Calculated properties

gas-phase ion-pair formation e⁻ + InO(OH) → InO⁺ (as loosely held pieces) + OH⁻ + e⁻
functional: r²SCAN-D4//ωB97X-D3(BJ)
remark: not checked against measurements
minimum energy thermochemically required for the reaction at 0 K: 10.54 eV

gas-phase dissociative ionization e⁻ + Mo(EtCp)2 → Mo(EtCp)⁺ (rearranged) + EtCp + 2 e⁻
functional: PBE0-D3(BJ)//ωB97X-D3(BJ)
remark: not checked against measurements
minimum energy thermochemically required for the reaction at 0 K: 10.94 eV

gas-phase DI process e⁻ + MnH(CO)$_4$ → 2e⁻ + MnH(CO)$_3$⁺ + CO
functional: ωB97M-V//ωB97X-D3(BJ)
remark: not checked against measurements; far from the other functionals; a ground state's spin is unsure
minimum energy thermochemically required for the reaction at 0 K: 8.06 eV

the gas-phase ion-pair formation e⁻ + CF2ClCF2Cl → CF2Cl⁺ + CF2Cl⁻ + e⁻, parent molecule: 1,2-dichlorotetrafluoroethane
functional: r²SCAN-D4//ωB97X-D3(BJ)
remark: not checked against measurements
minimum energy thermochemically required for the reaction at 0 K: 10.09 eV

electron-impact fragmentation of TiF$_4$(PH$_3$) gas into the anion TiF$_4$⁻ and the cation PH$_3$⁺
functional: r²SCAN-D4//ωB97X-D3(BJ)
remark: not checked against measurements
minimum energy thermochemically required for the reaction at 0 K: 8.74 eV

the gas-phase dissociative ionization e⁻ + WF2Cl3 → WFCl3 + F⁺ + 2 e⁻
functional: CCSD(T)//ωB97X-D3(BJ)
remark: not checked against measurements
minimum energy thermochemically required for the reaction at 0 K: 21.89 eV

S⁻ + Br channel of DEA to gaseous SBr
functional: PBE0-D3(BJ)//ωB97X-D3(BJ)
remark: not checked against measurements
minimum energy thermochemically required for the reaction at 0 K: 0.57 eV

the gas-phase dissociative electron attachment e⁻ + SiCl3(dmp) → SiCl3⁻ + dmp, dmp: 3-dimethylaminopropyl
functional: ωB97M-V//ωB97X-D3(BJ)
remark: not checked against measurements
minimum energy thermochemically required for the reaction at 0 K: 1.01 eV

the gas-phase ion-pair formation e⁻ + tBuSH → CH3C(CH2)(CH3)SH⁺ (rearranged) + H⁻ + e⁻, parent molecule: tert-butanethiol
functional: r²SCAN-D4//ωB97X-D3(BJ)
remark: not checked against measurements
minimum energy thermochemically required for the reaction at 0 K: 9.61 eV

gas-phase dissociative ionization e⁻ + SiCl3(OSiMe3) → SiCl2(OSiMe3)⁺ + Cl + 2 e⁻
functional: ωB97M-V//ωB97X-D3(BJ)
remark: not checked against measurements
minimum energy thermochemically required for the reaction at 0 K: 11.76 eV

dissociative electron attachment to gas-phase ClO$_2$ yielding O⁻ and ClO
functional: B2GP-PLYP-D3(BJ)//ωB97X-D3(BJ)
remark: not checked against measurements
minimum energy thermochemically required for the reaction at 0 K: 1.11 eV

gas-phase dissociative ionization e⁻ + AlMe(OAc) → AlMe + OAc⁺ (rearranged) + 2 e⁻
functional: ωB97M-V//ωB97X-D3(BJ)
remark: not checked against measurements
minimum energy thermochemically required for the reaction at 0 K: 11.71 eV